Simulation summary

The (010) surface of CoFe in Cmme (7.9 Å film) was studied in EAM (force field), where its surface formation energy equals 1.75 J/m^2. A (100) thin film of Hf2 Mg3 N6 Ti1 (about 13 Å thick (on the ordered crystal's own axes), with Ca for the outermost Mg) was studied in hybrid DFT (HSE06), where its calculated Eg (direct) equals 1.811 eV. C4 Mo3 Ta1 in Pm-3m was studied in PET-MAD-S 1.6 (machine-learned potential), where its Debye temperature (elastic) equals 459.9 K. Hf2 Ir1 Si2 in P4/mbm was studied in optPBE-vdW (remark: doubtful: it includes the strain energy of another functional's geometry), where its formation energy equals -0.91 eV per atom. Iron on the manganese site in Cl2 Mn2 S1 in C2/m (1 in 12) was studied in r2SCAN+rVV10, where its cell length a equals 6.288 Å, its length of lattice vector b equals 3.644 Å, its unit-cell parameter c equals 8.789 Å, its average nearest-neighbor distance at the 6-coordinate dopant site equals 2.510 Å and its per-atom volume change ΔV/V0 equals -0.624 %. Sc4Ru3Ga in R-3m was studied in hybrid DFT (HSE06), where its electronic density of states near the Fermi level (within about 0.4 eV) equals 0.409 states/eV per atom. The (110) face of Pd2 Rh1 V2 in I4/mmm (5.7 Å film) was studied in PET-OMat-S (machine-learned potential), where its surface formation energy equals 2.16 J/m^2. Within DFT (PBEsol), Au4 Bi1 K8 P2 Sb1 in Imm2 is found to have a ΔE_mix vs. Amm2 K4Au2PBi and Amm2 K4Au2PSb of 0.144 meV/atom. Within PBEsol+DMFT, Fe8 Si1 in I4/mmm is found to have a highest long-lived on-site d-electron moment in the paramagnetic (PM) phase of 0.696 μ_B, a largest unscreened (instantaneous) d-shell local moment of 1.913 μ_B and a quasiparticle mass enhancement 1/Z of 1.846. Vanadium on the hafnium site in Hf1 S4 Se2 Zr2 in P3m1 (1 in 4) was studied in DD-RSH-CAM (remark: doubtful: the moment doesn't fit the electron count, so bands are partly filled on this k-mesh), where its calculated maximum gap around the Fermi energy equals 0.919 eV, its calculated energy separation between the highest filled and lowest empty states equals 0.000 eV, its total spin moment ms of the cell equals 2 μ_B and its largest local spin magnetic moment μ_spin equals 1.881 μ_B. Within hybrid DFT (HSE06), As1 S4 Sc1 in I-4 is found to have a reciprocal of the direction-averaged inverse hole effective mass of 1.833 m_e. Within r2SCAN+D3(BJ)-ATM, titanium on the hafnium site in hafnium germanate (HfGeO4) in P4/nbm (1 in 8) (remark: doubtful: it includes the strain energy of another functional's geometry) is found to have an energy of substitution of 2.54 eV. The (100) face of As5 Ga4 In1 in I-4m2 (6.1 Å film) was studied in hybrid DFT (HSE06), where its calculated bandgap equals 0.73 eV. Measurements on Ga0.8In0.2As (alloy, F-43m) find a band gap of 1.13 eV (film, 300 K, direct, epitaxial single crystal on (100) GaAs, n = 1e17 to 1e18 cm-3, electroreflectance). The (100) face of In1 N1 Sr1 in P4/nmm (9.6 Å film) was studied in DFT (r2SCAN), where its vacuum work function equals 2.99 eV. Within DFT (r2SCAN), the (100) face of C1 Ge3 Sn2 in Imm2 (7.8 Å film) is found to have a calculated bandgap of 0.31 eV. Hg1 S3 Sn2 in I4/mmm was studied in PET-OMat-S (machine-learned potential), where its formation energy equals -0.27 eV per atom. Within DFT (LDA), the neutral rhodium vacancy in half-Heusler HfRhAs (24-atom cell, from the pure elements) (remark: doubtful: it includes the strain energy of another functional's geometry) is found to have a defect formation enthalpy ΔHf of 2.88 eV. Tin on the boron site in B2 Ge1 Mn1 O6 in R-3 (1 in 8) was studied in MS-PBEl (remark: doubtful: it includes the strain energy of another functional's geometry), where its energy of substitution equals 6.27 eV. Within DFT (LDA), hexagonal vanadium disilicide is found to have an electronic density of states near the Fermi level (within about 0.2 eV) of 0.583 states/eV per atom. Cobalt on the cadmium site in chalcopyrite cadmium tin arsenide (1 in 8) was studied in N12 (remark: doubtful: it includes the strain energy of another functional's geometry), where its energy of substitution equals 0.92 eV. Within EAM (force field), Pt5Cu in Cmmm (remark: without LO-TO splitting) is found to have an ω_max(Γ) of 194 cm^-1. A neutral Sb interstitial in Sc10Sb3As3 in P-62m (32-atom cell) was studied in HSE12s, where its electronic density of states near the Fermi level (within about 0.4 eV) equals 0.609 states/eV per atom. In1 Pb3 Pd2 in Fmm2 was studied in DFT (r2SCAN), where its calculated density equals 11.53 g/cm³, its avg. NN distance rNN equals 2.915 Å, its cell length a equals 5.856 Å, its length of lattice vector b equals 9.553 Å, its unit-cell parameter c equals 9.777 Å and its mean nearest-neighbour (NN) distance of indium for a coordination number of 15 equals 3.387 Å. Bi1 Ge1 Pd1 in C2/m was studied in DFT (LDA), where its electronic density of states near the Fermi level (within about 0.2 eV) equals 0.365 states/eV per atom.